Calculated properties

BiSbTe₃ (No. 10), substitutional silver on the bismuth site (AgBi), ordered alloy / HSE06 / shortest Ag–Te separation, defect charge -2: 2.76 Å / displacement of Ag from the lattice site in charge state -2: 0.89 Å
2H-MoTe2 (P63/mmc), interstitial Ag / HSE06 (remark: this charge state isn't settled) / shortest Ag–Te separation, defect charge -1: 2.82 Å